Calculated properties

HfZr$_{2}$VN$_{4}$ (hafnium zirconium vanadium nitride) (P2/m)
functional: PBEsol
formation energy: -1.67 eV atom⁻¹

Zr$_{2}$VRh intermetallic (P4/mmm)
functional: HSE06
formation energy: -0.42 eV atom⁻¹

As1 P1 Se1 Te2 (C2/m)
functional: r2SCAN+D3(BJ)
formation energy: 0.05 eV atom⁻¹

Nb$_{6}$IrPd intermetallic (I4/mmm)
functional: rVV10
formation energy: -0.21 eV atom⁻¹